{"compound": "hexagonal NbSi₂", "space_group": "No. 180", "system": "substitutional Au on the Si site", "method": "DFT-r2SCAN", "net Bader charge of gold [e]": -1.05, "Au site moment, m(Au) [μB]": 0, "trace of the relaxation volume tensor [Å3]": 7.5, "shortest Au-Si interatomic distance [angstrom]": 2.58, "shortest Au-Nb interatomic distance [angstrom]": 2.72}
{"compound": "HfC", "space_group": "Fm-3m", "system": "Au migration by the vacancy mechanism, on Hf's site, paired with a vacancy of Hf", "method": "DFT-r2SCAN", "gold Bader net charge in the minimum-energy state [e]": -0.26, "magnetic moment of the gold atom in the minimum-energy configuration [μB]": 0, "relaxation volume Ω_rel of the lowest-energy state [Å3]": -4.7, "nearest gold-carbon separation in the lowest-energy state [angstrom]": 2.30}
{"compound": "TaN", "space_group": "P-62m", "system": "Au on Ta's site, the lowest of the inequivalent sites", "method": "DFT-r2SCAN", "net Bader charge of gold [e]": -0.09, "Au site moment, m(Au) [μB]": 0, "trace of the relaxation volume tensor [Å3]": 3.1, "shortest Au-N interatomic distance [angstrom]": 2.04}
{"compound": "amorphous Ir₄₅Ta₅₅ with one Ta atom replaced by Au", "system": "mean over sites", "method": "DFT-r2SCAN", "remark": "a learned potential made the glass", "Au Bader charge [e]": -1.02, "atoms-in-molecules (AIM) volume of Au [Å3]": 18.6, "magnetic moment of the gold atom, m(Au) [μB]": 0, "nearest-neighbor distance of Au [angstrom]": 2.67}
{"compound": "amorphous Ni₅₅W₄₅ with one W atom replaced by Au", "system": "mean over sites", "method": "DFT-r2SCAN", "remark": "a learned potential made the glass", "Au Bader charge [e]": -0.86, "atoms-in-molecules (AIM) volume of Au [Å3]": 18.5, "magnetic moment of the gold atom, m(Au) [μB]": 0, "nearest-neighbor distance of Au [angstrom]": 2.58}